Calculations on CsMgN₃O₆ in #146 with r2SCAN yield a lowest zone-center optical phonon frequency (negative if imaginary) of 83.98 cm⁻¹, a one-third of the trace of the high-frequency dielectric tensor of 2.718, a polarization-averaged long-wavelength refractive index of 1.649 and a n_e − n_o of -0.041.
Calculations on AgCsMgTe₂ in #119 (uniaxially strained by +3% along [100], zero transverse strain) with PBEsol+D3(BJ)-ATM yield a lowest zone-center optical phonon frequency (negative if imaginary) of 47.48 cm⁻¹, a one-third of the trace of the high-frequency dielectric tensor of 6.544 and a polarization-averaged long-wavelength refractive index of 2.558.
With PBEsol, we obtain for C₂CrN₄Nb₄V in #8 ((100) in-plane biaxial strain of +3%) a lowest zone-center optical phonon frequency (negative if imaginary) of 162.6 cm⁻¹.
Calculations on Al₄As₃In₃P₄ in #160 (P = 4 GPa) with PET-OMat-S (machine-learned potential) yield a lowest zone-center optical phonon frequency (negative if imaginary) of 30.43 cm⁻¹.
With r2SCAN, we obtain for InN₂Sc in #59 (P = 6 GPa) a lowest zone-center optical phonon frequency (negative if imaginary) of 124.0 cm⁻¹, a lattice thermal conductivity (κ_xx + κ_yy + κ_zz)/3 at 300 K of 16.97 W/m-K and an average κ_L at 300 K (isotopically pure) of 16.98 W/m-K.
With PET-MAD-S 1.6 (machine-learned potential), we obtain for CdI₄Zn in #17 a lowest zone-center optical phonon frequency (negative if imaginary) of 25.66 cm⁻¹.
Calculations on α-carbon monoxide (P = 1 GPa) with rVV10 yield a lowest zone-center optical phonon frequency (negative if imaginary) of 45.53 cm⁻¹.
Calculations on magnesium boron nitride (Mg₃BN₃) in #123 (P = 16 GPa) with PBEsol yield a lowest zone-center optical phonon frequency (negative if imaginary) of 141.2 cm⁻¹.